Simulation summary

formula  symmetry  case  method  result  experimental value
NNbTi3  Pm-3m  -  HSE  density of states within about 0.4 eV of the Fermi energy 0.438 states/eV per atom  -
CdAlSiN3  P21  -1.5% biaxial strain in the (100) plane  LDA  calculated smallest valence-to-conduction band gap at the same k-point 3.031 eV  -
Ba3O9Y4  R-3  -  r²SCAN+rVV10  average electron effective mass 0.49 m₀  -
GeN8Si5  F-43m  +1.6% [111] uniaxial strain, lateral dimensions fixed  LDA  calculated energy band gap 3.24 eV  -
InP2Ti4Zn  P-6m2  -  SOGGA  density of states within about 0.2 eV of the Fermi energy 0.688 states/eV per atom  -
AgAu2In  C2/m  -  vdW-DF-C09  density of states within about 0.2 eV of the Fermi energy 0.306 states/eV per atom; average electron speed at the Fermi level 11.51 10⁵ m/s; orientationally averaged unscreened plasma frequency 8.523 eV; ρ0λ averaged over transport directions 8.765 10⁻¹⁶ Ω m²  -
Hg4SnSe3Te2  R3m  -  r²SCAN  lowest zone-centre optic mode frequency (negative when imaginary) -26.95 cm-1  -
C2N3Nb2W3  P3m1  -  GGA-PBEsol  elastic modulus C33 816.6 GPa; elastic modulus C44 225.2 GPa; Poisson's ratio (Voigt–Reuss–Hill average) 0.233; longitudinal sound velocity vl (polycrystalline) 7.357 km/s; transverse acoustic velocity vT in polycrystalline form 4.341 km/s; θD from the mean sound velocity 655.4 K  -
W2Nb  Cmcm  -  TASK  calculated energy band gap 0.00 eV  -
BaGaPtSr  R3m  under 2 GPa  LDA  atomic volume 30.3 Å³/atom  -
HgRb2Se4Si  I-42m  -  HSE  density 4.907 g/cm3; average nearest-neighbor distance 2.642 angstrom; unit-cell parameter a 8.365 angstrom; c lattice constant 6.920 angstrom; average of the 14 shortest interatomic distances from the Rb site 3.761 angstrom  -
La2PtTe  R-3m  -  LDA  calculated energy band gap 0.00 eV  -
AlMnNiRu  F-43m  +2.25% [001] uniaxial strain, lateral dimensions fixed  WC  calculated energy band gap 0.00 eV  -
La2TaNb3Ir4  C222  -  r²SCAN  atomic volume 21.3 Å³/atom  -
beta-beryllium monoxide  -  [001] axis strained uniaxially by +1%  r²SCAN  unit-cell parameter a 4.601 angstrom; c lattice constant 2.712 angstrom; density 2.893 g/cm3; average nearest-neighbor distance 1.621 angstrom; min. Be–1NN distance 1.621 angstrom; distance from beryllium to the furthest atom in its first coordination sphere 1.674 angstrom  unstrained BeO (rutile, P42/mnm): density 2.69 g/cm³ (high-temperature form, above about 2050 C); unstrained BeO (β, P42/mnm): a = 4.75, c = 2.74 Å (high-temperature phase, prepared at 2100 C, X-ray diffraction)
BeCd3Se4  I-42m  -  PBEsol+D3(BJ)  average electron effective mass 0.11 m₀  -